## BaCeN2 (P63/mmc), (0001) surface
r²SCAN+rVV10 results
remark: may be polar
surface energy γ: 2.19 J/m2

## ThNiBeC (P4/nmm)
r²SCAN results
net spin moment: 0.00 μB/atom

## Bi2Cl12Mg3 (P312), Li_Mg defect
r²SCAN+rVV10, against HSE06's band edges results
donor depth below E_c: 4.60 eV
dopant acceptor level above the valence band maximum: 0.97 eV
depth of the defect's deepest level from the nearer band edge: 0.97 eV

## CaI3Rb (Pnma)
r²SCAN+rVV10 results
V/N: 40.8 Å^3/atom